Simulation summary

SrSb in P63/mmc, on the lattice of CaSb / DFT (PBEsol) / mean distance to the nearest neighbour: 3.153 Å / mean distance from the Sr site to its 6 nearest neighbours: 3.195 Å
Sn4SSe2Te in Cmmm, on the lattice of Pb4SSe2Te / DFT (PBEsol) / mean distance to the nearest neighbour: 3.014 Å / mean distance from the Sn site to its 6 nearest neighbours: 3.069 Å